Computed values

Pd<sub>2</sub>AgY<sub>3</sub>Si<sub>2</sub>Ge (Amm2) by LAK => calculated band-gap energy 0.0 eV